Formula	Case	Functional	Remark	Result
fluorine-terminated rutile SnO2(110) slab (4.7 on-top and 4.7 bridge-site F per nm²) that has adsorbed 3.1 HF per nm²	1.29 nm² supercell	r²SCAN+rVV10	a rebuilt layer, which a real surface needn't reach; sensitive to the slab's thickness	E_VBM − E_vac for the upper half of the slab -9.70 eV; lowest unoccupied state in the upper half of the slab, referenced to the vacuum level -7.69 eV
non-crystalline In–Ga–Zn oxide with [In]:[Ga]:[Zn] = 5:1:3	O atom (bonded to 2 In, 1 Ga and 1 Zn; 3.74 Å from the defect) at an O vacancy holding one H (charge +1; as H on metal; the missing O was bonded to 3 In and 1 Zn; nearest metals Zn at 1.8 Å, In at 2.2 Å, In at 2.3 Å, In at 2.5 Å and In at 3.6 Å)	HSE06 on r²SCAN geometries	such values missed their lab check; a learned potential made the glass	¹⁷O NMR quadrupolar coupling parameter C_Q -1.49 MHz
monoclinic hafnia	interstitial nitrogen, spin-polarized, total moment 1 μB at charge state +2 and 0 μB at charge state +1	HSE06	other motions may carry the capture; such barriers missed their lab check, and real ones can be far lower	E_b (Marcus), electron capture, q = +2 0.40 eV
β-silicon nitride	interstitial titanium, charge state +2, total spin 1, approximate point group S6	DD-PBE0 on HSE06 geometries	-	summed spin population Σρ(N) 0.14 electrons; summed spin population Σρ(Si) 0.09 electrons; summed spin population Σρ(Ti) 1.76 electrons